Computed values

Formula  System  Method  Remark  Result
clean (-111) face of HfO2 in the monoclinic phase  Hf atom (in C9H24HfN3; bonded to 3 N, and to 3 O of the surface) of the adsorbed product of the step Hf(NEtMe)4 → Hf(NEtMe)3* + NEtMe*, coverage 0.76 × 10¹⁴ cm⁻²  PBEsol ΔSCF on r2SCAN+rVV10 geometries  not checked against measurements; the product may have lower forms; less sure for a transition metal in a compound  chemical shift of the Hf 4f7/2 binding energy relative to hafnium bonded to 4 nitrogen atoms in gaseous tetrakis(ethylmethylamido)hafnium 1.00 eV
a-SiO2 (4.1 OH/nm²)  Hf atom (in C8H20HfN2; bonded to 2 N, and to 2 O of the surface) of the adsorbed product of the step O-H* + O-Hf(NEt2)3* → (O)2Hf(NEt2)2* + HNEt2 (earlier: Hf(NEt2)4 binds at O-H and loses NEt2 as HNEt2), coverage 0.69 × 10¹⁴ cm⁻²  PBEsol ΔSCF on r2SCAN+rVV10 geometries  not checked against measurements; one small patch, and a learned potential made the glass; the surface is metastable, as it has a lower form; the product may have lower forms; less sure for a transition metal in a compound  core-level Hf 4f7/2 binding-energy shift (relative to Hf bonded to 4 N in gaseous Hf(NEt2)4) 0.93 eV